Computed values

* bare (0001) surface of α-Al2O3, band of the C-H stretch of CH3 bonded to N (the 3rd highest in wavenumber of 3 such; 2 modes per cell) at the reacting site after the step SiMe3(NMe2) → SiMe3* + NMe2*, 1.4 nm² cell: r2SCAN+rVV10 (remark: such values missed their lab check in r2SCAN+rVV10; the product may have lower forms) harmonic wavenumber (intensity-weighted mean) 2861 cm-1, anharmonic wavenumber (Morse estimate) 2731 cm-1, harmonic wavenumber with D in place of H 2068 cm-1
* monoclinic zirconia, Hf-H pair (Hf_Zr–H_i), charge -1, C1 symmetry, local vibrational mode: the 3rd highest of 3: RPBE at r2SCAN's lattice harmonic wavenumber 938 cm-1